Calculated properties

According to r²SCAN, Ni2IrSn4 (C2/m) has a real part of the dielectric constant at a wavelength of 633 nm of 2.6 and an ε_2 at 633 nm of 21.

According to r²SCAN, BaAg2Zn (R-3m) has a real part of the dielectric constant at a wavelength of 633 nm of -11 and an ε_2 at 633 nm of 7.8.

At the r²SCAN level, UPtSn (F-43m) shows a real part of the dielectric constant at a wavelength of 633 nm of 8.3 and an ε_2 at 633 nm of 20.

According to r²SCAN, YRhGe2 (Immm) has a real part of the dielectric constant at a wavelength of 633 nm of 5.2 and an ε_2 at 633 nm of 16.

At the r²SCAN level, Zr3Pt3In2Al (Amm2) shows a real part of the dielectric constant at a wavelength of 633 nm of 9.3 and an ε_2 at 633 nm of 32.

According to r2SCAN+U, LaCr3Ti4O12 (Im-3) has a real part of the dielectric constant at a wavelength of 633 nm of 6.4 and an ε_2 at 633 nm of 1.9.

At the r²SCAN level, TiMo6 (R-3m) shows a real part of the dielectric constant at a wavelength of 633 nm of -3.5 and an ε_2 at 633 nm of 30.

At the r²SCAN level, Ge5SeS4 (C2/m) shows a real part of the dielectric constant at a wavelength of 633 nm of 19 and an ε_2 at 633 nm of 42.

According to r²SCAN, Mg6Ag2Zn (Immm) has a real part of the dielectric constant at a wavelength of 633 nm of -28 and an ε_2 at 633 nm of 17.

At the r2SCAN+rVV10 level, cubic antiperovskite Ba3SnN shows a real part of the dielectric constant at a wavelength of 633 nm of 6.1 and an ε_2 at 633 nm of 6.5.

At the r²SCAN level, Cu4Au3Zn4 (Immm) shows a real part of the dielectric constant at a wavelength of 633 nm of -12 and an ε_2 at 633 nm of 14.

At the r²SCAN level, MoRh (P4/mmm) shows a real part of the dielectric constant at a wavelength of 633 nm of -4.5 and an ε_2 at 633 nm of 44.